barium palladium carbide BaPdC$_2$ (P4$_1$) / r²SCAN+rVV10 / D$_{calc}$: 6.37 g cm⁻³ / E$_{hull}$ (compound itself excluded from the hull): 154 meV/atom / cohesive energy E$_c$: 5.72 eV/atom
Hf2Zr2CuAu (P4/mmm) / r²SCAN / formation enthalpy: -0.3 eV/atom
zirconium tungsten nitride Zr$_6$WN$_8$ (Fm$\bar{3}$m) / r²SCAN (remark: the magnetic order is undecided) / maximum local magnetic moment: 0.18 Bohr magnetons / magnetization: 0.03 T / unsigned degree of spin polarisation at E$_F$: 12 % / energy advantage of parallel spin alignment over the best alternative arrangement: -1.9 meV per magnetic atom
Mo-Zn-Al compound MoZnAl$_2$ (I4/mmm) / phonons alone in r²SCAN, at 300 K / electron mean free path λ at 300 K (r2SCAN): 52.1 nm
As2Cl5 (P-1) / G₀W₀@r²SCAN / computed smallest vertical QP gap minus fundamental QP gap (G₀W₀ without e–h interaction): 0.03 eV
Cu$_2$Ge$_2$HI$_3$ (P3m1) / r²SCAN with independent particles and HSE06's gap / spread of the absorption onset energy E$_{onset}$ between polarisations: 1.63 eV / high-frequency dielectric constant ε$_∞$ in the independent-particle approximation: 7.02 / theoretical maximum solar cell efficiency for a film 500 nm thick: 30.0 % / abs. coeff. (589 nm): 2.81 per μm
SnTl$_2$TeS$_2$(102) surface (Pnma) / r²SCAN+rVV10 / surface formation energy: 0.3 J m⁻²
cubic cadmium sulphide (F$\bar{4}$3m), temperature: 300 / Boltzmann equation in PET-MAD, on a structure that the potential relaxed and DFT didn't / relative coherence contribution to the lattice thermal conductivity at 300 K (BTE, machine-learned potential): 1.35 % / MLIP-BTE ratio of four-phonon to total scattering for heat-conducting modes at T = 300 K: 42.5 % / κ-weighted median phonon MFP (MLIP, BTE, 300 K): 143.4 nm / κ$_L$ along a at 300 K (MLIP, BTE): 13.59 W/mK / lattice thermal conductivity along the b axis at 300 K from the Boltzmann transport equation with a machine-learning potential: 13.59 W/mK / κ$_L$ along c at 300 K (MLIP-BTE): 13.59 W/mK [measured: CdS (greenockite, P63mc): thermal conductivity = 14 W/(m K) (in the basal plane), thermal conductivity = 16 W/(m K) (along c)]
copper mercury gallium selenide CuHg$_2$GaSe$_4$ (I$\bar{4}$2m), temperature: 300 / Boltzmann equation in r²SCAN (remark: without scattering by electrons) / r²SCAN-calculated mean κ$_{ph}$ at 300 K: 1.09 W/mK / r2SCAN BTE phonon thermal conductivity κ$_{ph}$ in the direction of poorest heat conduction at 300 K: 0.72 W/mK / anisotropy factor κ$_{lat}$(max)/κ$_{lat}$(min) at T = 300 K from the BTE with the r2SCAN meta-GGA: 1.77
chalcopyrite copper aluminum diselenide / Boltzmann equation in the hybrid HSE06 / ratio of coherences' conductivity κ$_C$ to total lattice thermal conductivity at 300 K (Boltzmann equation, HSE06): 2.20 % / max-to-min anisotropy ratio of the phonon thermal conductivity at 300 K from HSE06 BTE calculations: 1.12 / lattice thermal conductivity along the least conductive direction at 300 K (BTE, HSE06): 5.18 W/mK / average phonon linewidth-to-frequency ratio at 300 K from the Boltzmann transport equation with HSE06: 1.96 % / orientation-averaged phonon thermal conductivity at 300 K calculated with the HSE06 hybrid functional: 5.4 W/mK
Be$_2$PN$_3$ (Cmc2$_1$) / r²SCAN / high-frequency dielectric constant ε$_∞$: 4.34 / frequency of the lowest Γ-point optical mode: 332 cm-1 / highest zone-centre phonon wavenumber with the longitudinal-optical (LO) correction: 1200 cm-1 / mean wavenumber of the polar vibrational modes: 729 cm-1
Ga$_3$In$_2$O$_6$N (R3m), temperature: 300 / r²SCAN / c-axis phonon thermal conductivity κ$_{ph}$ at T = 300 K (Boltzmann transport equation, r²SCAN meta-GGA): 14.58 W/mK
gadolinium tungstate (Gd$_2$W$_3$O$_{12}$) (P2$_1$3) / r²SCAN (remark: the magnetic order is undecided) / magnetization M: 0.0 μB per atom
InCl2F (Immm) / r²SCAN+rVV10 / bulk modulus K: 30 GPa
ordered InAs$_{0.5}$P$_{0.5}$ (P$\bar{4}$m2) / strained cells' levels (r²SCAN, without spin-orbit coupling) / electron DP constant: 6.5 eV
Fe-Cu compound Fe$_3$Cu (Fm$\bar{3}$m), (110) face / r²SCAN / work function φ: 4.7 eV
bismuth tin telluride Bi$_2$SnTe$_4$ (R$\bar{3}$m) / r²SCAN+rVV10 (remark: without spin-orbit coupling) / computed band gap E$_g$: 0.7 eV
Cs2ICl5 (P21/m) / r²SCAN / D$_{calc}$: 3.25 g cm⁻³ / E$_{hull}$ (compound itself excluded from the hull): 54 meV/atom / cohesive energy E$_c$: 2.42 eV/atom
elpasolite-type FeLiK$_2$F$_6$(111) surface, a different cut / r²SCAN (remark: may be polar) / surface formation energy: 1.0 J m⁻²
Rb2CdGe (Cmcm) / HSE06 / computed direct gap E$_g$^dir: 0.66 eV / computed E$_{gap}$ with SO coupling: 0.53 eV
barium gallium nitride Ba$_3$GaN$_3$ (P2$_1$/c) / HSEsol / computed band gap E$_g$: 2.3 eV
HgTe (F-43m) / r²SCAN / D$_{calc}$: 7.69 g cm⁻³ / E$_{hull}$ (compound itself excluded from the hull): -197 meV/atom / cohesive energy E$_c$: 1.56 eV/atom / density of states at the Fermi energy: 0.01 per eV per atom [measured: density = 8.07 g/cm³ (coloradoite, natural mineral, specific gravity), cohesive energy = 295 kJ/mol (heats of formation)]
neodymium bismuth oxide Nd$_{14}$Bi$_6$O$_{15}$ (Immm) / r²SCAN / spectral width of the transparent region above the lowest plasmon frequency: 0.91 eV / bandwidth of hyperbolic dispersion: 1.82 eV / CIE 1976 a,b chroma: 39 / CIELAB lightness: 52 / CIE a*: 39 / CIELAB b*: 2
Na2NiF4 (Pbam) / r²SCAN / volume: 12 Å³ per atom